Calculated properties

When W at the Σ3 (112)[1-10] symmetric tilt grain boundary in fcc Rh (1.41 solute atoms per nm²) is calculated with r2SCAN (remark: this method missed its lab check; the solute's site lies off the boundary plane), the segregation energy at the most stable site, relative to the most stable site in bulk Rh (negative = bound) is 0.07 eV.

We ran PBEsol on Pd diffusion along the coincidence interface of Rh(111) with O-terminated α-quartz SiO2(0001) (matched at 13:4 surface cells, rotated by 13.9°, SiO2 strained by -1.5% and -1.5%) (remark: the same calculation in r2SCAN missed its lab check; an idealized interface) and found that its segregation energy relative to the most stable site in bulk Rh (negative = favourable) is -0.50 eV.